Simulation summary

GLLB-SC run on Ge4SSe3 in Pm, +2% biaxial strain in the (001) plane finished: hole effective mass (harmonic mean over directions) = 0.636 m₀
GGA-PBE run on MgNiH2 in P4/mmm, +3% biaxial strain in the (001) plane finished: cell volume per atom = 9.1 A^3/atom